## InRh₂Ti (space group Fm3̄m)
PBEsol results
lowest optical phonon frequency at Γ (imaginary shown as negative): 141.7 cm^-1

## Al4SiC4 (space group P63mc), +1.5% biaxial strain in the (0001) plane
HSE06 results
lowest optical phonon frequency at Γ (imaginary shown as negative): 84.84 cm^-1

## BaF₆V (space group R3̄m)
revPBE0 results
lowest optical phonon frequency at Γ (imaginary shown as negative): -673.2 cm^-1

## BaRh₂Sn₂ (space group I4/mmm)
r2SCAN results
lowest optical phonon frequency at Γ (imaginary shown as negative): 88.98 cm^-1

## Pb₂Si₃ (space group R3̄m)
PBEsol results
remark: metallic, and in good metals electrons carry most of the heat; the lattice part leaves out scattering by electrons, so may be too high
lowest optical phonon frequency at Γ (imaginary shown as negative): 26.65 cm^-1
mean κ_lat (T = 300 K): 11.02 W/(m K)
κ_ph(300 K) perpendicular to the c axis: 13.14 W/(m K)
c-axis lattice thermal conductivity at room temperature: 6.782 W/(m K)
directionally averaged lattice thermal conductivity at room temperature without isotope scattering: 11.17 W/(m K)

## MgNbPd6 (space group P4/mmm)
PBEsol results
lowest optical phonon frequency at Γ (imaginary shown as negative): 109.8 cm^-1
phonon-limited in-plane resistivity ρ_ab at room temperature: 13.87 μΩ cm
ρ_c (phonon-limited, 300 K): 33.16 μΩ cm
electron-phonon interaction constant lambda: 0.192
electron mean free path (EMFP) at room temperature: 18.53 nm

## Zr2InN (space group R-3m)
HSE06 results
lowest optical phonon frequency at Γ (imaginary shown as negative): 90.62 cm^-1

## SrBr2 (space group Fm-3m), on the lattice of BaBr2
HSE06 results
lowest optical phonon frequency at Γ (imaginary shown as negative): 63.76 cm^-1